crystal  space group  functional  remark  formation energy [eV per atom]
Sc5GaN6  No. 12  DFT (PBEsol)  -  -1.75
Ni2CuAl5  No. 160  HSE06 hybrid DFT  doubtful: it includes the strain energy of another functional's geometry  -0.17